Simulation summary

BaBeSi (Pnma) by DFT-r2SCAN => volume 25.6 Å³/atom
Pt5Pb3 (Cmmm), on the lattice of Rh5Pb3 by PET-OMat-S (machine-learned potential) (remark: without LO-TO splitting) => highest zone-center phonon 167 cm-1
Nb2Mo2V3CrC4 (I4mm) by SevenNet-0 (machine-learned potential) => shear modulus (Hill average) 76.26 GPa, Young's modulus (Hill average) 207.0 GPa, highest zone-centre vibration of the computed cell 741.0 cm⁻¹, energy of mixing from NbMoCr2C2 and NbMoV2C2 in the P4mm structure -0.824 meV/atom, Poisson's ratio (Hill average) 0.357, longitudinal speed of sound in a polycrystal 6.754 km/s
SnBrI3 (P21), at p = 2 GPa by r2SCAN+D3(BJ) (remark: doubtful; without LO-TO splitting) => highest zone-center phonon 260 cm-1
InAlPBi (Pmc21) by MS1 => density of states within about 0.2 eV of the Fermi level 0.024 states/eV per atom
Ti2CuPd5 (I4/mmm), (001) biaxial strain, ε = -2.4% by DFT-PBEsol (remark: doubtful: two programs disagree under PBEsol) => density of states within about 0.2 eV of the Fermi level 1.043 states/eV per atom
Cu3Ti (Fm-3m) by PET-OMat-S (machine-learned potential) => lowest optical phonon at the zone centre (negative if imaginary) 149.7 cm⁻¹
CdZn5Se3Te3 (P3m1) by DFT-PBEsol => lattice constant a 4.170 Å, lattice constant c 20.73 Å, density 5.632 g/cm³, mean distance to the nearest neighbour 2.519 Å